| compound | space group | case | theory | result |
|---|---|---|---|---|
| C1 Ga1 Nb1 Zr1 | P-6m2, no. 187 | - | HISS | calculated bandgap 0.00 eV |
| 2H delafossite CuAlO2 | - | +1.6% (10-10) biaxial strain | MACE-MPA-0 (machine-learned potential) | elastic strain energy 6.401 meV per atom; mean in-plane stress σ∥ (positive = tensile) 6.006 GPa |
| Al1 B1 P2 | Pmn2_1, no. 31 | +1.6% axial strain in the [001] direction | LDA | volume 15.5 Å3/atom |
| Se1 Si1 Y2 | P4/mmm, no. 123 | - | r2SCAN | resistivity ρ at 300 K 20.6 μΩ·cm |